Q: What does r2SCAN meta-GGA give for LiCu2PS4 (I-42m)?
A: The ρ is 3.41 g cm⁻³, the decomposition energy ΔEd (compound minus competing phases) is -7 meV atom⁻¹ and the cohesive energy Ec is 3.69 eV/atom.

Q: What does r2SCAN meta-GGA give for Ca2GeO4 (I41/acd)?
A: The modulus of rigidity is 76 GPa and the modulus of elasticity is 196 GPa.

Task: estimate the r2SCAN meta-GGA result for AgFeS2 (I-42d).
Answer: modulus of rigidity 16 GPa and modulus of elasticity 45 GPa

Q: What does r2SCAN meta-GGA give for K3MnO4 (I-42m)?
A: The atomic volume is 18 Å³/atom.

Q: What does r2SCAN+rVV10 give for 2H-MoSe2 (P63/mmc)?
A: The net magnetic moment μ is 0.0 μB/atom.

Q: What does r2SCAN meta-GGA give for TlCu3Te3 (R-3)?
A: The heat of formation is -0.1 eV/atom.

Task: estimate the r2SCAN meta-GGA result for hcp Dy(0001) surface (P63/mmc).
Answer: E_vac − EF 3.6 eV
In the lab, Dy (A3 (hcp), P63/mmc) shows a work function of 3.09 eV (thermionic).

Q: What does r2SCAN meta-GGA give for AcMg9Ag2 (I41/amd)?
A: The surface energy of the most stable facet and termination is 0.87 J/m2.

Q: What does r2SCAN meta-GGA give for Hf3Sb3H (Cmcm) (spin polarization neglected)?
A: The ρ is 10.82 g cm⁻³, the cohesive energy Ec is 4.79 eV/atom and the DOS(EF) is 0.103 per eV per atom.

Task: estimate the the study of doping limits (r2SCAN+rVV10, against HSE06's band edges) result for Ta2NbTeI7 (Cm).
Answer: n-type Fermi-level limit below EC -0.22 eV and Fermi-level limit for hole doping, measured upward from the top of the valence band 0.00 eV

Q: What does r2SCAN+rVV10 give for Sm2ZrS5 (Pnma) (remark: 4f moments left out)?
A: The net magnetic moment μ is 0.0 μB/atom.

Q: What does r2SCAN meta-GGA give for CaMgS2 (P3m1)?
A: The compression modulus is 53 GPa.